Q: What does LDA give for hexagonal Ni2AsI (P-6m2)?
A: The ΔHf is -0.09 eV/atom.